Calculated properties

With binary-encounter-Bethe (BEB) theory on G0W0 levels//ωB97X-D3(BJ), we obtain for gaseous CoCp(CO)(PH3) (name: carbonyl(cyclopentadienyl)(phosphine)cobalt) (remark: not checked against measurements) a peak electron-impact total ionization cross section (TICS) of 24.4 Å² and an incident electron energy at maximum ionization cross section of 80 eV. With binary-encounter-Bethe (BEB) theory on G0W0 levels//ωB97X-D3(BJ), we obtain for gaseous V(NtBu)Br3 (name: tribromo(tert-butylimido)vanadium) (remark: not checked against measurements) a peak electron-impact total ionization cross section (TICS) of 29.5 Å² and an incident electron energy at maximum ionization cross section of 69 eV. Calculations on gaseous ZnH(NMe2) (name: (dimethylamido)hydridozinc) with binary-encounter-Bethe (BEB) theory on G0W0 levels//ωB97X-D3(BJ) (remark: this method missed its lab check) yield a peak electron-impact total ionization cross section (TICS) of 11.9 Å². With binary-encounter-Bethe (BEB) theory on G0W0 levels//ωB97X-D3(BJ), we obtain for gaseous C6F12O (name: perfluoro(2-methyl-3-pentanone)) (remark: this method missed its lab check) a peak electron-impact total ionization cross section (TICS) of 23.2 Å². With binary-encounter-Bethe (BEB) theory on G0W0 levels//ωB97X-D3(BJ), we obtain for gaseous GeH2(NH2)2 (name: diaminogermane) (remark: this method missed its lab check) a peak electron-impact total ionization cross section (TICS) of 9.91 Å². With binary-encounter-Bethe (BEB) theory on G0W0 levels//ωB97X-D3(BJ), we obtain for gaseous ZnFI (name: fluoroiodozinc) (remark: this method missed its lab check) a peak electron-impact total ionization cross section (TICS) of 8.91 Å². With binary-encounter-Bethe (BEB) theory on G0W0 levels//ωB97X-D3(BJ), we obtain for gaseous In(NHMe) (name: (methylamido)indium) (remark: this method missed its lab check) a peak electron-impact total ionization cross section (TICS) of 10.9 Å². With binary-encounter-Bethe (BEB) theory on G0W0 levels//ωB97X-D3(BJ), we obtain for gaseous GeF4(PH3) (name: tetrafluoro(phosphine)germanium) (remark: this method missed its lab check) a peak electron-impact total ionization cross section (TICS) of 11.4 Å². Calculations on gaseous AsI2 (name: arsenic diiodide) with binary-encounter-Bethe (BEB) theory on G0W0 levels//ωB97X-D3(BJ) (remark: this method missed its lab check) yield a peak electron-impact total ionization cross section (TICS) of 15.7 Å². With binary-encounter-Bethe (BEB) theory on Hartree-Fock orbitals with an ωB97M-V threshold, we obtain for gaseous AlMe(nPr) (name: methyl(propyl)aluminium) (remark: this method missed its lab check) a peak electron-impact total ionization cross section (TICS) of 14.9 Å². With binary-encounter-Bethe (BEB) theory on G0W0 levels//ωB97X-D3(BJ), we obtain for gaseous AuMe(CO) (name: carbonyl(methyl)gold) (remark: not checked against measurements) a peak electron-impact total ionization cross section (TICS) of 12.8 Å² and an incident electron energy at maximum ionization cross section of 79 eV. Calculations on gaseous SiMeBr2 (name: dibromo(methyl)silicon) with binary-encounter-Bethe (BEB) theory on Hartree-Fock orbitals with an ωB97M-V threshold (remark: this method missed its lab check) yield a peak electron-impact total ionization cross section (TICS) of 13.8 Å². Calculations on gaseous AsF4 (name: arsenic tetrafluoride) with binary-encounter-Bethe (BEB) theory on Hartree-Fock orbitals with an ωB97M-V threshold (remark: this method missed its lab check) yield a peak electron-impact total ionization cross section (TICS) of 6.23 Å². With binary-encounter-Bethe (BEB) theory on G0W0 levels//ωB97X-D3(BJ), we obtain for gaseous SiMe3(NMe2) (name: (dimethylamino)trimethylsilane (DMATMS)) (remark: this method missed its lab check) a peak electron-impact total ionization cross section (TICS) of 21.8 Å². With binary-encounter-Bethe (BEB) theory on G0W0 levels//ωB97X-D3(BJ), we obtain for gaseous OsBr4 (name: osmium tetrabromide) (remark: not checked against measurements; a ground state's spin is unsure) a peak electron-impact total ionization cross section (TICS) of 23.3 Å² and an incident electron energy at maximum ionization cross section of 62 eV. With binary-encounter-Bethe (BEB) theory on Hartree-Fock orbitals with an ωB97M-V threshold, we obtain for gaseous BO2 (name: boron dioxide) (remark: this method missed its lab check) a peak electron-impact total ionization cross section (TICS) of 3.79 Å².